Calculations on murdochite-type Ni6MnO8 (start: r²SCAN+U) with DFT (r2SCAN+U) yield a band gap of the r2SCAN+U starting point for G0W0 of 2.36 eV.